Computed values

crystal; space group; case; functional; remark; result
titanium diboride; P6/mmm; aluminum substitutional on boron (Al_B); r2SCAN; "not checked against measurements; may not be converged with the cell's size"; solution energy (against bulk Al and bulk B) 4.69 eV
added Si atom in a-Ta50N32O18; -; inserted into the largest voids, then relaxed, average over sites; PBEsol on r2SCAN geometries; "not checked against measurements; a learned potential made the glass; the glass settled further at some sites"; solution energy (against bulk Si) 0.23 eV
hydrogenated amorphous silicon carbide (a-SiC:H, 42 at.% H, Si40C44H60 cell); -; one Ar atom, guest in the most stable position of one cell, its centre 2.14 Å from the nearest atom of the empty glass, nearest guest–host pair Ar–H at 2.22 Å; PBE0-D3(BJ) on r2SCAN+rVV10 geometries; "not checked against measurements; the glass is a bond-switching model"; solution energy (from the free gas, negative if bound) 0.36 eV
titanium nitride; Fm-3m; lithium substitutional on titanium (Li_Ti); RPBE on r2SCAN geometries; not checked against measurements; solution energy (against bulk Li and bulk Ti) 1.11 eV
titanium trialuminide; I4/mmm; zinc substitutional on aluminum (Zn_Al), most stable of the symmetry-inequivalent sites; optB86b-vdW on r2SCAN geometries; not checked against measurements; solution energy (against bulk Zn and bulk Al) 0.49 eV
copper dialuminide; I4/mcm; silicon substitutional on copper (Si_Cu); optB86b-vdW on r2SCAN geometries; not checked against measurements; solution energy (against bulk Si and bulk Cu) 0.76 eV
nickel monoaluminide; Pm-3m; indium substitutional on aluminum (In_Al), chemical potentials bounded by the elemental phases or spontaneous vacancy formation, competing compounds not considered; PBEsol on r2SCAN geometries; not checked against measurements; "solution energy (Ni-rich, In from bulk In) 0.15 eV; solution energy (Al-rich, In from bulk In) 1.27 eV"
an extra Ga atom in amorphous Si2N2O; -; charge 0, mean over cells' lowest sites; HSE06 on r2SCAN geometries; "not checked against measurements; a learned potential made the glass; the guest binds to a flaw of the glass in some cells; an electronic state is unsure"; solution energy (against a free Ga atom) -1.10 eV
V2AlC; P63/mmc; interstitial H, most stable site, H taken from H2 gas; RPBE on rescaled r2SCAN geometries; not checked against measurements; "solution energy (without zero-point energy) 0.44 eV; solution energy (with zero-point energy from r2SCAN) 0.48 eV"
interstitial In atom in Si-rich hydrogenated amorphous silicon nitride (a-SiN:H) containing 13 at.% H; -; +3 charge state, Fermi level at the middle of the gap, averaged over supercells using the most stable site in each; r2SCAN; "not checked against measurements; the glass is a bond-switching model"; "solution energy (against bulk In) 4.59 eV; solution energy (against a free In atom) 2.19 eV"
an extra Al atom in amorphous ZrSiO4; -; charge +3, Fermi level at mid-gap, mean over cells' lowest sites; HSE06 on r2SCAN geometries; "not checked against measurements; a learned potential made the glass"; solution energy (against a free Al atom) -8.00 eV
tantalum nitride; P-6m2; interstitial tungsten (W_i); RPBE on r2SCAN geometries; not checked against measurements; solution energy (against bulk W) 13.49 eV
added Ga atom in a-Al2O3; -; +2 charge state, Fermi level at the middle of the gap, averaged over supercells using the most stable site in each; r2SCAN; "not checked against measurements; a learned potential made the glass"; "solution energy (against bulk Ga) 1.67 eV; solution energy (against a free Ga atom) -1.17 eV"
interstitial Ru atom in borosilicate glass with a B:Si ratio of 4:15; -; -1 charge state, Fermi level at the middle of the gap, averaged over supercells using the most stable site in each; DD-PBE0 on r2SCAN geometries; "not checked against measurements; the glass is a bond-switching model"; solution energy (against a free Ru atom) 2.27 eV
borophosphosilicate glass with three B and two P to 14 Si (modelled as Si28B6P4O75); -; one NO molecule, at one cell's lowest site, centred 2.89 Å from the nearest atom of the undisturbed glass, closest contact N to O 2.78 Å; r2SCAN on r2SCAN+rVV10 geometries; "not checked against measurements; the glass is a bond-switching model; the search can miss sites where the gas takes an electron or reacts"; solution energy (from the free gas, negative if bound) -0.12 eV
added Na atom in a-Ta50Si20N30; -; inserted into the largest voids, then relaxed, average over sites; PBEsol on r2SCAN geometries; "not checked against measurements; a learned potential made the glass"; solution energy (against bulk Na) 1.42 eV